First-principles data

Co₂ZrPt₂ (#139) was studied in DFT-PBEsol, where its density of states at the Fermi level equals 0.817 states/eV per atom, its spin polarization ratio near the Fermi energy equals -46.16 % and its largest single-site spin moment (m_max) equals 1.631 Bohr magnetons.
rock-salt VO was studied in DFT-PBEsol, where its density of states at the Fermi level equals 1.078 states/eV per atom and its Fermi velocity averaged over the Fermi surface equals 4.748 10⁵ m/s.
Within LDA (VWN), TiCoCu₂ (#99) (at a pressure of 6 GPa) is found to have a density of states at the Fermi level of 0.452 states/eV per atom.
Within DFT-PBEsol, delta-TiN is found to have a density of states at the Fermi level of 0.411 states/eV per atom, a Fermi velocity averaged over the Fermi surface of 7.285 10⁵ m/s, a GH of 204.3 GPa, a modulus of elasticity (Hill average) of 499.8 GPa, an elastic tensor component C11 of 649.0 GPa and an elastic tensor component C12 of 126.9 GPa. In the lab, TiN (Fm-3m) shows a shear modulus of 173 GPa (Brillouin scattering), a Young's modulus of 350 GPa, a C11 of 631 GPa (cubic) and a C12 of 165 GPa (cubic).
Within DFT (r2SCAN), PbRuO₃ (#221) is found to have a density of states at the Fermi level of 0.261 states/eV per atom, a spin polarization ratio near the Fermi energy of -55.43 % and a largest single-site spin moment (m_max) of 1.179 Bohr magnetons.
Within DFT (LDA), a freestanding sheet of ZrTiSe₄ is found to have a density of states at the Fermi level of 0.141 states/eV per atom.
Within revTPSS, PtNi₄Zn₅ (#12) is found to have a density of states at the Fermi level of 0.263 states/eV per atom.
TaN (#194) was studied in optB86b-vdW, where its density of states at the Fermi level equals 0.276 states/eV per atom, its Fermi velocity averaged over the Fermi surface equals 4.529 10⁵ m/s and its E − E(P6̄2m) equals 223.7 meV per atom.
Within DFT (LDA), CSi3 (P-4m2) is found to have a density of states at the Fermi level of 0.116 states/eV per atom.
Within DFT-PBEsol, RhCo (#187) is found to have a density of states at the Fermi level of 1.153 states/eV per atom, a Fermi velocity averaged over the Fermi surface of 3.562 10⁵ m/s, a spin polarization ratio near the Fermi energy of -7.07 %, a GH of 126.3 GPa, a modulus of elasticity (Hill average) of 323.1 GPa and an elastic tensor component C11 of 437.5 GPa.
TaWC₂ (#166) was studied in SCAN, where its density of states at the Fermi level equals 0.351 states/eV per atom and its Fermi velocity averaged over the Fermi surface equals 8.095 10⁵ m/s.
NiIrSi₂ (#4) (at a pressure of 12 GPa) was studied in r2SCAN+rVV10+SOC, where its density of states at the Fermi level equals 0.312 states/eV per atom.